First-principles data

orthorhombic Sb2Se3 by PET-OMat (a learned potential that was trained on PBE), at its own relaxed structure and not DFT's -> formation energy -0.26 eV per atom [measured: formation enthalpy = -128.7 kJ/mol (298.15 K, weighted average of two determinations, calorimetry)]
beta-LiAl in Fd-3m by DFT (PBEsol) -> formation energy -0.17 eV per atom [measured: formation enthalpy = -48.1 kJ/mol (298 K)]
BiP2S7Tl2 in C2/c by optB86b-vdW -> formation energy -0.41 eV per atom
CdSe4SnTl2 in I-42m by optB86b-vdW -> formation energy -0.45 eV per atom